DFT results

When CuMgBa [I4/mmm] is calculated with r2SCAN, the reflectivity (450 nm) is 58 %, the reflectivity (550 nm) is 60 %, the reflectivity (633 nm) is 69 % and the reflectivity (650 nm) is 71 %.
When Zn$_8$CuPd$_2$ [P-1] is calculated with r2SCAN, the reflectivity (450 nm) is 60 %, the reflectivity (550 nm) is 65 %, the reflectivity (633 nm) is 66 % and the reflectivity (650 nm) is 67 %.
We ran r2SCAN on AlCo$_2$YC [Cmcm] and found that its reflectivity (450 nm) is 47 %, its reflectivity (550 nm) is 50 %, its reflectivity (633 nm) is 52 % and its reflectivity (650 nm) is 52 %.
We ran r2SCAN on Sn$_7$Ni$_2$Ba$_3$ [Cmmm] and found that its reflectivity (450 nm) is 57 %, its reflectivity (550 nm) is 50 %, its reflectivity (633 nm) is 50 % and its reflectivity (650 nm) is 51 %.